Calculated properties

r2SCAN gives AlN (P63mc) with C on 6.25% of the Al sites (3.0×10²¹ cm⁻³) (periodic array of neutral dopants, at the undoped r2SCAN lattice, site symmetry m, no spin-orbit coupling) (remark: not checked against measurements) a computed mean energy of the lowest majority-spin impurity band in the gap (above the valence band edge) of 0.52 eV, a computed bottom of the lowest majority-spin impurity band in the gap (above the valence band edge) of 0.17 eV, a computed top of the lowest majority-spin impurity band in the gap (above the valence band edge) of 0.71 eV, a filling of the lowest majority-spin impurity band in the gap of 100 %, a share on C of the lowest majority-spin impurity band in the gap of 2 % and a share on C's neighbors of the lowest majority-spin impurity band in the gap of 65 %.

r²SCAN+rVV10//rev-vdW-DF2 predicts that the sublimation 1/3 Ag3(C5HF6N2)3(s) → AgC5F6HN2(g) (C5HF6N2 has SMILES FC(F)(F)c1cc(C(F)(F)F)[n-]n1) (molecular crystal, space group P-1, 2 formula units per primitive cell, an ordered model of a disordered crystal) (remark: the same calculation in rev-vdW-DF2 missed its lab check on differences between like compounds) has a static sublimation energy (no vibrations) of 283.8 kJ/mol and a sublimation enthalpy at 298 K of 276.2 kJ/mol.

DD-RSH-CAM predicts that a platinum-for-niobium substitution in ferroelectric lithium niobate (remark: this charge state isn't settled) has a distance from the Pt atom to its nearest neighbour, O (charge -2) of 2.00 Å, a displacement of the Pt atom from the lattice site (charge -2) of 0.16 Å, a distance from the Pt atom to its nearest neighbour, O (charge -3) of 2.16 Å, a displacement of the Pt atom from the lattice site (charge -3) of 0.15 Å, a distance from the Pt atom to its nearest neighbour, O (charge -5) of 2.00 Å and a displacement of the Pt atom from the lattice site (charge -5) of 0.15 Å.

r2SCAN predicts that an In atom (bonded to 6 O; 3.63 Å from the defect) at an O vacancy holding one H (charge +1; as H on metal; the missing O was bonded to 3 In; nearest metals In at 2.1 Å, In at 2.3 Å, In at 2.4 Å, Zn at 3.1 Å and In at 3.8 Å) in amorphous ternary oxide containing indium and zinc in a mole ratio of 5 to 1 (remark: not checked against measurements; a learned potential made the glass; without the cell's charged background, about 0.2 eV higher per unit of positive charge; with the core hole its sign may differ) has an initial-state In 1s binding-energy shift (relative to its element's mean in the defect-free film) of -0.10 eV and an initial-state In 1s binding-energy shift (relative to the same atom without the defect) of 0.01 eV.

r²SCAN ΔSCF predicts that the nearest metal to an H on metal at interstitial H (charge -1) in amorphous indium gallium zinc oxide with an atomic ratio of In:Ga:Zn = 1:3:2 (remark: not checked against measurements; a learned potential made the glass; without the cell's charged background, about 0.2 eV higher per unit of positive charge; some sites include a lasting rearrangement of the glass; most sites probably have a lower form) has a core-level Ga 2p binding-energy shift (relative to its element's mean in the defect-free film, mean over 12 sites where that is Ga) of -0.28 eV, a core-level Ga 2p binding-energy shift (relative to its element's mean in the defect-free film, lowest of 12 sites where that is Ga) of -0.72 eV, a core-level Ga 2p binding-energy shift (relative to its element's mean in the defect-free film, highest of 12 sites where that is Ga) of 0.09 eV, a core-level Ga 2p binding-energy shift (relative to its element's mean in the defect-free film, mean over the 5 sites where it's bonded to 3 O and 1 H) of -0.27 eV, a core-level Ga 2p binding-energy shift (relative to its element's mean in the defect-free film, mean over the 6 sites where it's bonded to 4 O and 1 H) of -0.29 eV and a core-level In 3d binding-energy shift (relative to its element's mean in the defect-free film, mean over 5 sites where that is In) of -0.12 eV.

LDA on rescaled PBEsol geometries gives the step along [010] on the (100) surface of Pt (Fm-3m) (unreconstructed, one layer high, from the vicinal (501) surface with terraces 9.8 Å wide) (remark: the same calculation in r2SCAN+rVV10 missed its lab check) a step formation energy per period of 268 meV and a step formation energy per length of 68.7 meV/Å.

RPBE//rev-vdW-DF2 predicts that *AlH(CH3)2Cl + *TiCl3 → *Ti(CH3)Cl3 + *AlH(CH3)Cl on Al-terminated Al3Ti(110) (remark: a lower path, on which other bonds change too, may exist) has an activation barrier from the separately adsorbed reactants of 0.97 eV.

PBEsol on HSE06 geometries predicts that a cobalt-for-zirconium substitution in monoclinic zirconia (charge -2, spin 3/2, about C1 symmetry, nucleus: O with 3 Zr at 2.10 to 2.19 Å and 1 Co at 2.32 Å, 2.32 Å from the atom with the most spin) has an isotropic ¹⁷O hyperfine coupling a of -9.89 MHz, an axial ¹⁷O hyperfine coupling b (A∥ = a + 2b) of -2.11 MHz, a quadrupole coupling eQVzz/h of ¹⁷O of -1.20 MHz and a net spin on the atom (in its Voronoi cell) of 0.032 electrons.